[HSE06+D3(BJ)] InHS [#2]: theoretical largest energy gap near the Fermi level = 2.507 eV, theoretical highest occupied to lowest unoccupied eigenvalue gap = 2.507 eV